Benchmark for anti-CdI2-type Ti2O (P-3m1)

Lattice constant a: calculated: r²SCAN 2.953 Å; PBE 2.979 Å; PBEsol 2.953 Å | experiment: 2.96 Å (anti-CdI2 type, 298 K); 2.959 Å (anti-CdI2 type, 298 K); 2.959 Å (hexagonal)
Lattice constant c: calculated: r²SCAN 4.816 Å; PBE 4.808 Å; PBEsol 4.728 Å | experiment: 4.83 Å (anti-CdI2 type, 298 K); 4.845 Å (anti-CdI2 type, 298 K); 4.845 Å (hexagonal)
Density: calculated: optB86b-vdW 5.13 g/cm³; r²SCAN 5.109 g/cm³; LDA 5.35 g/cm³; rev-vdW-DF2 5.12 g/cm³; PBE 5.019 g/cm³; r2SCAN+D4 5.13 g/cm³; r2SCAN+rVV10 5.14 g/cm³; PBEsol 5.196 g/cm³ | experiment: 5 g/cm³ (hexagonal, X-ray density)